DFT results

Ti3Mn8Al in P3m1, neutral manganese-site vacancy (VMn) (site 1 of 4), relative to the pure elements, supercell of 36 atoms
functional: PBEsol
energy of formation: 3.03 eV

barium gallate (BaGa2O4) in Ama2, neutral barium-site vacancy (VBa), relative to the pure elements, supercell of 42 atoms
functional: r2SCAN+rVV10
remark: doubtful: it includes the strain energy of another functional's geometry
energy of formation: 10.39 eV

NaAsS2 in Cc, neutral antisite arsenic on the sodium sublattice (AsNa), relative to the pure elements, supercell of 32 atoms
functional: PBEsol
energy of formation: 2.97 eV

Ga8TeSe5S2 in Pm, neutral sulfur-site vacancy (VS) (site 2 of 2), relative to the pure elements, supercell of 32 atoms
functional: rVV10
energy of formation: 3.00 eV

Sc5Pd2As in Fmmm, neutral palladium-site vacancy (VPd), relative to the pure elements, supercell of 32 atoms
functional: PBEsol
energy of formation: 2.44 eV

PtSiSb in Pbca, neutral antisite platinum on the antimony sublattice (PtSb), relative to the pure elements, supercell of 24 atoms
functional: LDA
remark: doubtful: it includes the strain energy of another functional's geometry
energy of formation: 1.79 eV

Mo4Ge3Si5 in P4mm, neutral Si vacancy (site 2 of 5), 48-atom cell, from the pure elements
functional: HSE06
remark: doubtful: it includes the strain energy of another functional's geometry
energy of formation: 2.87 eV

Ni3Se4O10Cl2 in C2/m, neutral nickel-site vacancy (VNi) (site 2 of 2), relative to the pure elements, supercell of 38 atoms
functional: PBEsol
remark: not the ground state; doubtful: the cell isn't fully relaxed
energy of formation: 2.28 eV

Ge5Te6 in C2/m, neutral hydrogen interstitial (H_i), 33-atom cell, Ge-rich growth conditions
functional: TM
remark: doubtful: it includes the strain energy of another functional's geometry
energy of formation: 0.27 eV

WRu3Si2 in P4/mmm, neutral nitrogen interstitial (N_i), relative to the pure elements, supercell of 24 atoms
functional: r2SCAN
remark: doubtful
energy of formation: -0.39 eV

PbBi3Fe3TiO12 in P1, neutral oxygen-site vacancy (VO) (site 10 of 12), relative to the pure elements, supercell of 40 atoms
functional: HSE06
remark: not the ground state; doubtful: it includes the strain energy of another functional's geometry
energy of formation: 4.45 eV

La5Zn2Sn in I4/mcm, neutral lanthanum-site vacancy (VLa) (14-fold site), relative to the pure elements, supercell of 32 atoms
functional: PBEsol
energy of formation: 1.61 eV

Zr5Ge3N in P6_3/mcm, neutral antisite zirconium on the germanium sublattice (ZrGe), relative to the pure elements, supercell of 36 atoms
functional: PBEsol
energy of formation: 3.58 eV

ordered Ga0.25Al0.75As in R3m, neutral gallium-site vacancy (VGa) (site 2 of 2), relative to the pure elements, supercell of 48 atoms
functional: MACE-MPA-0 (machine-learned potential)
energy of formation: 2.72 eV

Zr4GaSnN2 in P-6m2, neutral tin-site vacancy (VSn), relative to the pure elements, supercell of 32 atoms
functional: SevenNet-l3i5 (machine-learned potential)
energy of formation: 1.72 eV

Sn5Ge2Si3 in Imm2, neutral Sn-on-Ge antisite (site 2 of 2), 30-atom cell, from the pure elements
functional: PBEsol
energy of formation: 0.02 eV